Relaxed structures from a DFT study of an O vacancy in amorphous InGaZnO4 (cooled at 270 K/ps)

They can include metastable forms and reference structures, such as a clean host or a free molecule. Learned potentials proposed many of the starting structures, and made any amorphous part.

A periodic cell (Ga24In24O95Zn24, charge +2), relaxed in r2SCAN:
167
Lattice="12.9055 0 0 0 12.9055 0 0 0 12.9055" pbc="T T T"
O 6.103 9.59 0.079
In 10.231 7.767 0.33
O 2.924 9.886 0.553
Zn 1.447 11.303 0.619
Ga 4.362 3.041 0.664
In 3.638 6.308 0.769
In 0.449 6.984 0.818
O 12.613 10.677 0.832
O 7.949 4.287 1.042
O 5.438 12.375 0.978
O 10.717 5.771 1.14
O 9.234 11.329 1.081
O 1.146 5.026 1.162
O 8.517 8.627 1.298
In 9.579 0.475 1.634
O 10.536 2.48 1.632
Ga 1.698 1.467 1.683
O 5.835 2.782 1.709
Zn 9.748 4.247 1.719
O 11.785 8.032 1.824
In 6.534 8.626 1.95
O 1.916 12.61 2.005
O 3.245 2.445 2.076
O 4.602 7.841 2.08
O 1.911 7.66 2.227
Ga 3.145 9.028 2.162
O 3.75 5.237 2.538
Zn 12.275 9.788 2.51
Ga 7.175 3.837 2.623
Zn 6.39 11.996 2.643
O 0.636 2.549 2.724
Zn 9.024 10.129 2.651
In 1.972 4.214 2.929
O 7.994 0.197 2.974
O 11.205 0.258 3.034
Zn 10.911 6.624 2.982
O 7.074 10.257 3.224
In 4.969 1.918 3.388
In 11.615 2.33 3.547
O 8.845 4.687 3.469
O 3.59 10.18 3.488
O 6.327 5.144 3.651
O 10.675 10.236 3.754
In 2.839 12.068 3.779
O 4.886 12.804 3.833
In 4.682 6.512 3.919
O 6.594 7.627 3.94
O 0.684 9.481 3.924
O 9.408 7.374 4.001
O 6.987 2.571 4.134
Ga 7.924 6.234 4.159
In 1.294 7.457 4.203
Ga 10.974 11.977 4.383
Ga 8.164 1.089 4.56
O 9.73 2.097 4.646
O 11.409 4.334 4.566
O 1.618 5.381 4.627
O 12.158 7.106 4.556
O 4.273 3.102 4.899
O 2.32 0.764 4.954
O 3.257 7.856 5.032
In 6.798 9.244 5.245
O 12.667 11.98 5.225
In 9.475 4.001 5.43
In 10.443 8.552 5.399
Ga 3.534 9.639 5.399
Ga 0.44 10.281 5.544
In 6.075 4.05 5.569
O 9.798 12.657 5.622
O 12.652 1.965 5.681
Ga 11.948 5.683 5.701
Zn 5.371 12.316 5.683
O 8.688 9.764 5.831
O 5.148 10.422 5.827
O 2.198 10.831 5.827
O 7.119 0.274 5.917
Ga 0.793 0.421 5.902
O 7.899 5.38 5.908
O 4.738 5.672 5.918
Zn 3.385 1.961 6.115
Zn 2.806 5.118 6.139
Zn 10.689 1.353 6.52
O 12.048 9.415 6.529
O 10.529 6.545 6.671
Ga 0.477 3.232 6.818
In 8.53 11.578 6.855
O 0.081 5 7.048
O 6.426 8.064 6.975
O 2.344 3.343 7.051
O 4.571 0.615 7.21
O 6.585 2.935 7.219
O 10.011 3.029 7.206
Zn 8.533 6.268 7.504
O 1.535 0.574 7.633
In 4.719 7.059 7.57
Ga 6.452 1.159 7.721
O 11.696 0.355 7.87
O 2.949 6.02 7.948
O 3.432 8.764 7.938
Zn 11.377 9.851 8.307
Ga 3.199 0.168 8.387
Zn 11.237 6.787 8.448
O 9.682 10.834 8.376
O 7.42 12.6 8.358
O 12.771 2.925 8.572
Zn 1.971 7.656 8.633
O 8.614 7.777 8.619
Ga 0.134 1.137 8.819
Zn 2.943 4.276 8.838
Ga 6.973 8.54 8.771
O 8.363 4.826 8.941
O 6.062 10.277 8.901
Zn 6.712 3.717 9.033
O 0.358 6.768 9.028
Ga 0.163 4.878 9.113
Ga 4.22 9.959 9.093
O 3.041 11.401 9.068
In 10.075 3.318 9.233
In 10.549 12.354 9.413
O 5.658 7.371 9.532
O 11.146 8.357 9.479
O 6.335 1.765 9.558
O 11.276 5.068 9.612
O 4.635 3.982 9.684
O 12.118 11.018 9.74
O 3.247 1.311 9.903
Ga 6.932 11.678 9.878
O 9.998 1.351 9.981
O 1.576 4.384 10.195
In 1.186 11.155 10.18
Zn 9.428 8.372 10.346
O 1.426 9.091 10.31
O 0.658 0.396 10.388
Ga 4.79 2.244 10.354
Zn 12.711 8.025 10.544
Ga 8.334 5.324 10.749
O 7.458 8.934 10.797
O 4.278 9.458 10.934
O 8.437 11.741 10.969
O 6.795 4.4 11.145
Zn 5.046 5.267 11.143
O 5.689 12.236 11.167
O 9.443 3.832 11.324
Ga 5.778 8.277 11.335
Ga 2.165 0.807 11.371
Zn 9.072 0.648 11.492
O 9.335 6.639 11.503
Zn 2.652 8.662 11.745
In 11.049 5.179 11.848
O 2.45 11.952 11.894
O 10.136 9.494 12.019
O 12.319 3.555 12.059
O 12.088 7.022 12.059
O 4.838 1.867 12.175
In 1.455 4.059 12.233
O 5.157 6.818 12.257
Zn 7.766 3.216 12.423
O 2.138 7.005 12.422
In 8.166 10.182 12.467
In 4.502 11.011 12.505
Ga 6.131 0.541 12.565
O 3.661 4.393 12.567
O 10.708 0.321 12.669
O 1.75 1.932 12.748
O 7.785 1.297 12.754
Zn 11.472 2.067 12.764
Zn 10.983 11.147 12.886

A periodic cell (Ga24In24O95Zn24, charge +2), relaxed in HSE06:
167
Lattice="12.9055 0 0 0 12.9055 0 0 0 12.9055" pbc="T T T"
Zn 10.977 11.107 0.009
O 6.112 9.598 0.086
In 10.223 7.747 0.334
Ga 4.372 3.065 0.633
O 2.928 9.932 0.585
Zn 1.42 11.319 0.578
In 3.666 6.339 0.769
In 0.446 6.987 0.823
O 12.604 10.701 0.887
O 5.444 12.373 0.946
O 8.01 4.272 1.048
O 1.149 5.035 1.14
O 10.725 5.78 1.148
O 9.238 11.322 1.089
O 8.506 8.609 1.305
Ga 1.693 1.559 1.606
In 9.655 0.449 1.661
O 10.576 2.468 1.669
O 5.843 2.865 1.686
Zn 9.794 4.244 1.75
O 11.779 8.045 1.803
O 1.914 12.702 1.883
O 3.263 2.475 2.049
In 6.529 8.643 1.954
O 4.584 7.904 2.105
O 1.871 7.696 2.241
Ga 3.106 9.05 2.188
O 3.752 5.294 2.537
Ga 7.205 3.887 2.618
Zn 12.28 9.774 2.554
Zn 6.466 12.025 2.579
O 0.659 2.584 2.713
Zn 9.015 10.117 2.652
In 1.982 4.257 2.898
O 8.039 0.232 2.952
Zn 10.907 6.671 2.983
O 11.238 0.253 3.082
O 7.055 10.269 3.213
In 5.022 1.994 3.355
O 8.862 4.717 3.487
O 3.39 10.25 3.529
In 2.974 12.22 3.536
In 11.652 2.317 3.572
O 6.335 5.169 3.653
O 10.644 10.24 3.776
O 4.964 12.876 3.767
In 4.684 6.547 3.93
O 6.591 7.647 3.948
O 9.394 7.395 4.019
O 0.621 9.432 4.01
O 7.013 2.605 4.112
Ga 7.921 6.249 4.184
In 1.286 7.444 4.216
Ga 10.985 11.962 4.421
Ga 8.166 1.108 4.547
O 12.155 7.055 4.542
O 11.416 4.27 4.621
O 1.648 5.379 4.605
O 9.737 2.088 4.66
O 4.298 3.083 4.897
O 2.38 0.612 4.977
O 3.259 7.885 4.987
In 6.73 9.261 5.259
O 12.663 11.924 5.269
In 9.471 3.986 5.434
In 10.365 8.572 5.416
Ga 3.417 9.681 5.413
O 12.729 1.927 5.648
In 6.077 4.064 5.564
Ga 0.377 10.206 5.637
Zn 5.373 12.329 5.644
Ga 11.926 5.668 5.705
O 9.813 12.65 5.652
O 5.072 10.446 5.755
Ga 0.823 0.343 5.903
O 7.126 0.286 5.891
O 7.904 5.367 5.912
O 4.75 5.682 5.909
O 8.611 9.785 5.853
Zn 3.383 1.928 6.084
Zn 2.826 5.104 6.12
O 2.061 10.585 6.189
Zn 10.709 1.365 6.505
O 11.909 9.385 6.557
O 10.517 6.513 6.681
Ga 0.505 3.233 6.767
In 8.519 11.596 6.863
O 2.365 3.328 7.012
O 0.1 4.997 7.022
O 6.372 8.09 6.984
O 4.581 0.607 7.192
O 6.576 2.936 7.2
O 10.005 3.022 7.217
Zn 8.561 6.232 7.525
O 1.596 0.572 7.611
In 4.715 7.039 7.59
Ga 6.436 1.162 7.702
O 11.774 0.402 7.836
O 2.955 5.99 7.927
O 3.448 8.694 8.045
Zn 11.294 9.838 8.348
O 7.339 12.564 8.329
Ga 3.237 0.14 8.382
Zn 11.257 6.782 8.441
O 9.67 10.925 8.404
O 12.835 2.938 8.531
Zn 1.968 7.614 8.639
O 8.6 7.782 8.593
Ga 0.219 1.168 8.782
Zn 2.949 4.255 8.82
Ga 6.955 8.512 8.775
O 6.051 10.235 8.94
Zn 6.702 3.712 9.022
O 8.361 4.806 8.962
O 0.347 6.76 9.025
Ga 0.165 4.865 9.083
Ga 4.215 9.932 9.132
O 3.07 11.392 9.091
In 10.062 3.306 9.237
In 10.652 12.416 9.354
O 6.326 1.768 9.533
O 5.672 7.321 9.549
O 11.12 8.331 9.501
O 11.285 5.034 9.6
O 4.64 3.98 9.683
O 12.136 11.028 9.709
O 3.261 1.302 9.884
Ga 6.894 11.67 9.873
O 9.985 1.334 9.97
In 1.197 11.156 10.136
O 1.579 4.401 10.177
Ga 4.792 2.244 10.342
O 0.674 0.401 10.351
Zn 9.398 8.322 10.353
O 1.398 9.113 10.361
Zn 12.7 8.025 10.548
Ga 8.339 5.287 10.771
O 7.462 8.887 10.818
O 4.284 9.434 10.97
O 8.336 11.714 11.02
Zn 5.066 5.27 11.147
O 5.618 12.244 11.13
O 6.801 4.385 11.164
Ga 2.174 0.8 11.344
O 9.465 3.817 11.325
Ga 5.785 8.259 11.346
Zn 9.074 0.58 11.488
O 9.341 6.607 11.512
In 11.061 5.179 11.833
Zn 2.627 8.701 11.779
O 2.428 11.948 11.865
O 10.126 9.47 12.039
O 12.328 3.573 12.074
O 12.099 7.004 12.065
O 4.835 1.879 12.161
In 1.461 4.096 12.204
O 5.192 6.811 12.29
Zn 7.769 3.198 12.442
Ga 6.116 0.53 12.511
O 2.154 7.036 12.464
In 8.165 10.157 12.473
In 4.511 11.001 12.499
O 3.663 4.425 12.564
O 10.703 0.332 12.681
O 7.755 1.288 12.692
O 1.774 1.978 12.682
Zn 11.452 2.094 12.773

A periodic cell (Ga24In24O95Zn24, charge +2), relaxed in r2SCAN:
167
Lattice="12.9055 0 0 0 12.9055 0 0 0 12.9055" pbc="T T T"
O 6.06 9.599 0.141
In 10.206 7.699 0.336
Ga 4.289 3.01 0.619
O 2.898 9.882 0.557
Zn 1.405 11.278 0.618
In 3.642 6.237 0.717
In 0.392 6.919 0.848
O 12.597 10.592 0.852
O 10.744 5.696 1.019
O 5.463 12.381 0.976
O 9.26 11.249 1.145
O 8.104 4.132 1.161
O 1.13 4.975 1.152
O 8.469 8.553 1.298
In 9.592 0.416 1.608
O 10.618 2.406 1.616
Ga 1.686 1.428 1.672
O 5.77 2.725 1.656
Zn 9.891 4.198 1.829
O 11.704 7.959 1.896
In 6.505 8.618 2.019
O 1.911 12.572 1.995
O 3.231 2.4 2.075
O 4.584 7.793 2.064
Ga 3.125 8.975 2.141
O 1.875 7.627 2.22
Ga 7.058 3.724 2.531
O 3.832 5.169 2.504
Zn 12.257 9.724 2.539
Zn 6.44 11.971 2.634
O 0.648 2.522 2.728
Zn 9.052 9.988 2.71
In 2.005 4.189 2.893
O 11.222 0.148 2.998
O 8.011 0.214 2.959
Zn 10.747 6.683 3.093
O 7.103 10.237 3.262
In 4.94 1.845 3.37
In 11.672 2.152 3.538
O 3.613 10.136 3.453
O 9.499 5.133 3.601
O 6.558 5.157 3.571
O 10.696 10.214 3.825
In 2.86 12.021 3.76
O 4.917 12.746 3.83
In 4.711 6.471 3.89
O 0.691 9.446 3.94
O 6.547 7.618 4.002
O 7.016 2.577 4.074
O 9.26 7.727 4.053
Ga 8.024 6.299 4.176
In 1.284 7.428 4.202
Ga 10.999 11.95 4.411
Ga 8.234 1.105 4.543
O 9.736 2.227 4.469
O 1.661 5.373 4.564
O 12.117 7.124 4.583
O 2.334 0.735 4.896
O 4.329 3.061 4.881
O 3.269 7.825 5.026
O 11.747 4.158 5.198
O 12.691 11.934 5.244
In 6.856 9.223 5.312
Ga 3.576 9.609 5.351
In 6.135 4.03 5.522
In 9.616 4.022 5.493
In 10.432 8.662 5.503
O 12.617 1.819 5.611
Ga 0.478 10.248 5.563
O 9.814 12.754 5.588
Zn 5.427 12.296 5.689
O 5.178 10.394 5.827
O 2.242 10.804 5.802
O 7.166 0.317 5.913
Ga 0.841 0.377 5.901
O 7.97 5.359 5.878
O 4.766 5.624 5.857
Ga 11.968 5.869 5.882
O 8.685 9.859 5.966
Zn 3.31 1.987 6.08
Zn 2.792 5.102 6.113
Ga 0.236 3.418 6.525
Zn 10.784 1.311 6.579
O 12.097 9.425 6.602
O 10.503 6.659 6.761
O 2.179 3.35 6.897
In 8.568 11.692 6.923
O 6.474 7.988 7.029
O 0.253 5.225 7.122
O 4.6 0.627 7.17
O 6.58 2.941 7.194
O 9.85 2.861 7.218
Zn 8.491 6.313 7.497
In 4.727 7.01 7.534
O 1.657 0.608 7.586
Ga 6.438 1.176 7.717
O 11.876 0.348 7.867
O 2.972 5.976 7.918
O 3.441 8.698 7.986
Ga 3.282 0.166 8.385
O 12.647 3.007 8.355
Zn 11.393 9.911 8.365
O 9.799 11.03 8.411
O 7.287 12.548 8.366
Zn 11.212 6.812 8.573
Ga 0.292 1.304 8.713
Zn 2.919 4.202 8.748
Zn 1.983 7.598 8.658
O 8.608 7.773 8.687
O 8.373 4.834 8.904
Ga 6.935 8.452 8.873
Zn 6.744 3.722 8.989
O 6.036 10.182 8.951
Ga 0.19 4.894 9.058
Ga 4.193 9.911 9.129
O 3.079 11.4 9.063
In 10.1 3.305 9.212
O 0.388 6.788 9.187
O 11.154 8.42 9.519
In 10.798 12.462 9.476
O 6.352 1.806 9.553
O 4.643 4.023 9.612
O 11.285 5.064 9.585
O 5.629 7.195 9.559
O 3.288 1.336 9.878
O 12.156 10.987 9.898
Ga 6.853 11.632 9.901
O 9.995 1.353 9.993
O 1.553 4.221 10.11
In 1.238 11.198 10.178
O 0.698 0.491 10.296
Ga 4.809 2.317 10.349
O 1.453 9.139 10.335
Zn 9.433 8.387 10.39
Zn 12.727 8.108 10.602
Ga 8.351 5.327 10.711
Zn 5.175 5.502 10.835
O 7.411 8.871 10.856
O 4.265 9.435 10.977
O 8.291 11.69 11.056
O 5.587 12.244 11.145
O 6.808 4.438 11.166
Ga 2.187 0.839 11.341
O 9.446 3.83 11.285
Zn 9.025 0.568 11.444
O 9.348 6.632 11.472
Ga 5.758 8.329 11.493
In 11.069 5.163 11.83
Zn 2.616 8.642 11.779
O 2.418 11.98 11.9
O 12.317 3.505 11.985
O 10.098 9.454 12.047
O 4.808 1.852 12.147
O 12.08 7.055 12.069
In 1.44 4.038 12.186
O 5.164 6.794 12.267
Zn 7.822 3.236 12.409
O 2.107 6.978 12.442
Ga 6.119 0.54 12.528
O 3.584 4.351 12.538
In 8.146 10.151 12.535
In 4.459 11.037 12.53
O 10.688 0.26 12.622
O 7.769 1.305 12.702
O 1.745 1.914 12.747
Zn 11.462 2.025 12.712
Zn 10.98 11.081 12.887

A periodic cell (Ga24In24O95Zn24, charge +2), relaxed in HSE06:
167
Lattice="12.9055 0 0 0 12.9055 0 0 0 12.9055" pbc="T T T"
Zn 10.98 11.068 0.007
O 6.073 9.612 0.161
In 10.206 7.684 0.337
Ga 4.27 2.992 0.621
O 2.914 9.905 0.569
Zn 1.407 11.289 0.635
In 3.693 6.229 0.696
In 0.417 6.934 0.846
O 12.6 10.599 0.874
O 10.698 5.695 1.002
O 5.471 12.379 0.953
O 1.085 4.979 1.14
O 9.254 11.25 1.139
O 8.081 4.108 1.165
O 8.468 8.55 1.298
In 9.614 0.404 1.624
O 10.609 2.404 1.641
Ga 1.679 1.449 1.677
O 5.738 2.735 1.677
Zn 9.864 4.2 1.832
O 11.708 7.937 1.886
In 6.52 8.623 2.032
O 1.904 12.598 2
O 3.215 2.418 2.092
O 4.6 7.807 2.058
Ga 3.132 8.97 2.136
O 1.859 7.657 2.234
Ga 7.038 3.725 2.535
O 3.811 5.206 2.503
Zn 12.258 9.697 2.55
Zn 6.445 11.987 2.622
O 0.633 2.542 2.716
Zn 9.045 10.001 2.704
In 1.981 4.223 2.861
O 11.224 0.147 3.015
O 8.025 0.224 2.95
Zn 10.752 6.677 3.105
O 7.097 10.242 3.256
In 4.922 1.866 3.384
O 3.571 10.156 3.441
In 11.674 2.141 3.537
O 9.496 5.123 3.61
O 6.557 5.156 3.581
In 2.862 12.043 3.744
O 10.684 10.218 3.827
O 4.909 12.769 3.816
In 4.721 6.478 3.885
O 6.558 7.617 3.998
O 0.673 9.426 3.967
O 7.013 2.58 4.073
O 9.267 7.708 4.076
Ga 8.03 6.287 4.189
In 1.286 7.424 4.203
Ga 11 11.944 4.423
Ga 8.227 1.111 4.536
O 9.744 2.215 4.491
O 1.663 5.376 4.545
O 12.128 7.11 4.587
O 2.32 0.716 4.901
O 4.346 3.044 4.916
O 3.277 7.833 5.005
O 11.737 4.167 5.221
In 6.846 9.22 5.312
Ga 3.562 9.621 5.318
O 12.688 11.931 5.252
In 6.139 4.026 5.531
In 9.619 4.01 5.495
In 10.417 8.673 5.502
O 12.63 1.834 5.593
Ga 0.468 10.245 5.573
O 9.819 12.745 5.596
Zn 5.426 12.299 5.677
O 4.776 5.626 5.838
O 5.17 10.394 5.783
O 2.228 10.783 5.816
O 7.172 0.311 5.903
Ga 0.826 0.377 5.911
O 7.982 5.342 5.881
Ga 11.958 5.876 5.893
O 8.667 9.863 5.965
Zn 3.288 1.973 6.086
Zn 2.804 5.081 6.087
Ga 0.233 3.432 6.524
Zn 10.79 1.324 6.553
O 12.068 9.431 6.594
O 10.508 6.676 6.774
O 2.168 3.356 6.886
In 8.56 11.693 6.913
O 6.442 8.014 7.017
O 0.24 5.235 7.132
O 4.601 0.615 7.175
O 6.592 2.93 7.189
O 9.877 2.872 7.228
Zn 8.528 6.287 7.511
In 4.712 7.02 7.5
O 1.687 0.62 7.576
Ga 6.428 1.167 7.713
O 11.925 0.38 7.831
O 2.974 5.97 7.885
O 3.431 8.681 8.023
O 7.257 12.522 8.347
Ga 3.294 0.151 8.394
O 12.673 3.014 8.357
Zn 11.375 9.914 8.368
O 9.812 11.08 8.389
Zn 11.243 6.812 8.581
Zn 1.983 7.566 8.65
Ga 0.334 1.321 8.701
O 8.578 7.761 8.69
Zn 2.922 4.224 8.757
O 8.405 4.807 8.904
Ga 6.906 8.424 8.872
Zn 6.763 3.701 8.988
O 6.022 10.157 8.975
Ga 0.189 4.89 9.063
O 3.078 11.39 9.073
In 10.118 3.296 9.218
O 0.385 6.788 9.197
Ga 4.184 9.894 9.153
In 10.844 12.496 9.415
O 6.338 1.795 9.542
O 5.613 7.148 9.495
O 11.144 8.424 9.521
O 4.644 4.016 9.612
O 11.292 5.053 9.595
O 3.296 1.323 9.884
O 12.176 11.021 9.853
Ga 6.836 11.619 9.894
O 10.015 1.342 9.99
O 1.554 4.243 10.122
In 1.241 11.203 10.179
O 0.714 0.499 10.281
Ga 4.807 2.321 10.346
Zn 9.42 8.364 10.388
O 1.433 9.162 10.385
Zn 12.714 8.112 10.609
Ga 8.387 5.309 10.701
Zn 5.239 5.55 10.758
O 7.399 8.841 10.869
O 4.274 9.427 11.002
O 6.832 4.443 11.134
O 8.257 11.667 11.063
O 5.568 12.236 11.135
Ga 2.188 0.836 11.341
O 9.469 3.82 11.289
Zn 9.036 0.53 11.439
O 9.365 6.619 11.465
Ga 5.768 8.359 11.56
In 11.081 5.162 11.839
Zn 2.608 8.667 11.804
O 2.405 11.981 11.899
O 12.32 3.508 11.998
O 4.809 1.858 12.143
O 12.097 7.041 12.082
O 10.097 9.436 12.063
In 1.434 4.033 12.192
O 5.197 6.788 12.254
Zn 7.823 3.236 12.399
Ga 6.114 0.535 12.501
O 2.146 6.998 12.484
In 8.157 10.138 12.533
In 4.46 11.045 12.533
O 10.675 0.267 12.644
O 7.752 1.306 12.649
O 3.553 4.34 12.574
O 1.76 1.914 12.748
Zn 11.44 2.042 12.734

A periodic cell (Ga24In24O95Zn24, charge +2), relaxed in r2SCAN:
167
Lattice="12.9055 0 0 0 12.9055 0 0 0 12.9055" pbc="T T T"
O 6.056 9.574 0.119
In 10.189 7.703 0.335
Ga 4.295 3.01 0.626
O 2.892 9.883 0.553
Zn 1.4 11.281 0.614
In 3.576 6.279 0.768
In 0.361 6.912 0.849
O 12.589 10.604 0.86
O 10.754 5.7 1.012
O 5.458 12.363 0.978
O 9.239 11.253 1.145
O 8.111 4.142 1.179
O 1.181 4.988 1.155
O 8.463 8.549 1.306
In 9.578 0.418 1.61
O 10.609 2.414 1.624
Ga 1.685 1.441 1.667
O 5.778 2.736 1.662
Zn 9.9 4.213 1.839
O 11.69 7.967 1.9
In 6.487 8.622 1.994
O 1.906 12.585 1.989
O 3.233 2.409 2.074
O 4.56 7.81 2.08
O 1.865 7.63 2.211
Ga 3.105 8.998 2.151
Ga 7.062 3.738 2.547
O 3.831 5.178 2.521
Zn 12.244 9.734 2.544
Zn 6.437 11.976 2.637
O 0.645 2.533 2.724
Zn 9.042 9.986 2.707
In 2.015 4.183 2.92
O 8.002 0.226 2.97
O 11.209 0.156 3.002
Zn 10.735 6.707 3.111
O 7.09 10.239 3.251
In 4.95 1.855 3.377
In 11.667 2.157 3.539
O 3.591 10.151 3.466
O 6.55 5.168 3.582
O 9.494 5.155 3.604
O 10.683 10.223 3.829
In 2.853 12.038 3.759
O 4.912 12.756 3.83
In 4.702 6.49 3.907
O 0.682 9.454 3.94
O 6.539 7.627 3.987
O 7.016 2.589 4.087
O 9.248 7.744 4.07
Ga 8.013 6.316 4.184
In 1.275 7.435 4.198
Ga 10.983 11.958 4.415
O 9.738 2.244 4.488
Ga 8.236 1.116 4.552
O 1.656 5.382 4.575
O 12.113 7.134 4.589
O 2.327 0.749 4.896
O 4.317 3.079 4.869
O 3.25 7.837 5.024
O 11.745 4.172 5.207
O 12.676 11.943 5.244
In 6.841 9.244 5.285
Ga 3.554 9.619 5.373
In 6.123 4.049 5.526
In 9.615 4.049 5.498
In 10.411 8.675 5.522
O 12.616 1.833 5.607
Ga 0.462 10.256 5.564
O 9.799 12.771 5.588
Zn 5.418 12.308 5.692
O 5.162 10.407 5.825
O 2.221 10.817 5.813
O 7.15 0.343 5.92
Ga 0.831 0.384 5.897
O 7.962 5.373 5.886
O 4.76 5.647 5.875
Ga 11.971 5.883 5.892
O 8.665 9.882 5.961
Zn 3.313 2 6.079
Zn 2.784 5.135 6.136
Ga 0.245 3.432 6.52
Zn 10.769 1.343 6.574
O 12.082 9.433 6.607
O 10.497 6.657 6.766
O 2.19 3.365 6.903
In 8.56 11.707 6.926
O 6.471 8.006 6.998
O 0.27 5.241 7.119
O 4.592 0.637 7.172
O 9.822 2.885 7.229
O 6.53 2.969 7.209
Zn 8.462 6.331 7.51
O 1.639 0.613 7.584
In 4.735 7.033 7.564
Ga 6.439 1.194 7.711
O 11.855 0.373 7.863
O 2.986 5.986 7.951
O 3.429 8.718 7.959
O 12.659 3.024 8.345
Ga 3.264 0.16 8.369
Zn 11.378 9.911 8.375
O 9.791 11.04 8.413
O 7.307 12.583 8.372
Zn 11.197 6.82 8.578
O 8.626 7.836 8.636
Ga 0.278 1.317 8.711
Zn 1.975 7.611 8.664
Zn 2.916 4.203 8.758
Ga 6.956 8.525 8.821
O 8.301 4.867 8.937
O 6.03 10.236 8.924
Zn 6.673 3.754 9.005
Ga 0.177 4.895 9.056
Ga 4.193 9.918 9.114
O 3.065 11.399 9.052
In 10.039 3.324 9.224
O 0.376 6.788 9.186
O 11.143 8.422 9.533
In 10.791 12.477 9.472
O 6.361 1.81 9.556
O 11.265 5.062 9.581
O 5.651 7.327 9.551
O 4.621 3.986 9.66
O 3.272 1.314 9.877
O 12.15 10.999 9.89
Ga 6.851 11.661 9.899
O 9.996 1.37 10.008
O 1.545 4.232 10.12
In 1.231 11.195 10.171
O 0.672 0.502 10.296
Ga 4.804 2.253 10.349
O 1.449 9.131 10.319
Zn 9.41 8.395 10.386
Zn 12.722 8.107 10.605
Ga 8.287 5.331 10.753
O 7.418 8.899 10.838
O 4.254 9.439 10.959
Zn 5.017 5.272 11.12
O 8.283 11.704 11.061
O 5.577 12.258 11.144
O 6.774 4.413 11.243
Ga 2.161 0.834 11.338
O 9.415 3.839 11.291
Ga 5.742 8.257 11.369
Zn 9.026 0.57 11.452
O 9.313 6.638 11.474
In 11.042 5.171 11.817
Zn 2.616 8.636 11.768
O 2.399 11.978 11.892
O 12.303 3.522 12.005
O 12.058 7.059 12.064
O 10.086 9.46 12.054
O 4.811 1.848 12.16
In 1.428 4.05 12.187
O 5.098 6.8 12.267
Zn 7.823 3.215 12.445
O 2.071 6.98 12.431
Ga 6.118 0.528 12.543
O 3.62 4.375 12.538
In 8.123 10.145 12.526
In 4.475 11.006 12.521
O 10.683 0.267 12.632
O 7.772 1.287 12.732
O 1.758 1.934 12.741
Zn 11.45 2.032 12.718
Zn 10.963 11.079 12.899
